| formula | symmetry | case | experimental value | method | result |
|---|---|---|---|---|---|
| double perovskite Ba2MnMoO6 | Fm-3m | neutral O vacancy | - | r2SCAN+U | change in net magnetic moment per vacancy 0.00 μ_B |
| cubic Sr$_2$MnFeO$_6$ | Fm$\bar{3}$m | - | - | r2SCAN+U, harmonic | minimum Γ-point optical phonon frequency using r2SCAN with a Hubbard U correction (imaginary modes negative) 95 cm⁻¹; r2SCAN+U wavenumber of the highest optical mode at Γ excluding the non-analytical term 609 cm⁻¹; lowest phonon frequency at cell-doubling wave vectors (r2SCAN+U, negative if imaginary) 105 cm⁻¹; lowest phonon frequency ω$_{min}$ in r2SCAN+U (negative if imaginary, otherwise set to 0) 0 cm⁻¹; upper limit of the r²SCAN+U phonon spectrum 633 cm⁻¹; average vibrational frequency from r2SCAN with a Hubbard U correction 288 cm⁻¹ |
| rhombohedral TlCuRh$_2$Se$_4$ | R3m | - | - | r2SCAN+rVV10 | ρ$_{calc}$ 7.95 g cm⁻³; cohesive energy 4.03 eV atom⁻¹; electronic DOS g(E$_F$) 0.307 per eV per atom |
| tetragonal PtTl$_2$ | I4/mcm | (100) surface | - | DFT (PBE) | surface formation energy 0.25 J m⁻² |
| ZnTe containing 10^17.62 Ag atoms/cm³, grown at 1000 °C and anion richness 0.31 (0 = anion-poor, 1 = anion-rich) | - | - | - | VASP (PBEsol) | log₁₀ of the valence-band hole concentration in cm⁻³ 18.61; log10 of the solubility limit in cm⁻³ 19.70; dopant supersaturation -0.739 eV |
| Si: the Si(001) surface with 1 C, 1 O and 2 H added, and 1 Si removed, structure 3388bb | - | - | - | DFT (r2SCAN) | ΔE vs. initial structure -0.50 eV |
| tau-MnAl | P4/mmm | - | MnAl (τ (L1_0), P4/mmm): density = 5.2 g/cm³ | DFT (r2SCAN) | ρ$_{calc}$ 4.90 g cm⁻³; E$_{hull}$ (compound itself excluded from the hull) -66 meV per atom; cohesive energy 3.73 eV atom⁻¹; electronic DOS g(E$_F$) 0.36 per eV per atom |
| ThSnBr6 | R-3 | - | - | r2SCAN+rVV10 | magnetic moment per atom 0.00 μB per atom |
| Al2O3: α-Al2O3 with 1 Mg and 2 H added, and 1 Al removed, in charge state +1, structure b574e9 | - | - | - | Our DFT code (PBEsol) | ΔE vs. initial structure -0.80 eV |
| cubic La$_3$Sb | Pm$\bar{3}$m | (110) surface | - | DFT (PBE) | work function Φ 2.69 eV |
| orthorhombic ThSi | Cmcm | - | ThSi (orthorhombic, Pnma): formation enthalpy = -128 kJ/mol (298 K) | DFT (PBE) | heat of formation -0.68 eV atom⁻¹ |
| monoclinic Li$_3$SrAlS$_4$ | P2$_1$/m | - | - | r2SCAN+rVV10 | magnetic moment per atom 0.00 μB per atom |
| Cd4SiSe6 | Cc | - | band gap = 1.74 eV (single crystal, direct, photocurrent quantum yield spectra) | hybrid DFT (HSE06) | calculated E$_g$ 1.79 eV |
| orthorhombic Ba$_2$Rh$_5$B$_4$ | Fmmm | (010) surface | - | RPBE | RPBE-calculated hydrogen adsorption energy ΔE_H* -0.89 eV |
| trigonal Cs$_2$Al$_2$Sb$_2$O$_7$ | P$\bar{3}$m1 | - | - | DFT (r2SCAN) | self-trapped hole level depth 1.61 eV; self-trapped hole (STH) binding energy 0.68 eV |
| Hf2VIr3 | R-3m | (01-12) surface, another cut | - | DFT (r2SCAN) | surface formation energy 2.49 J m⁻² |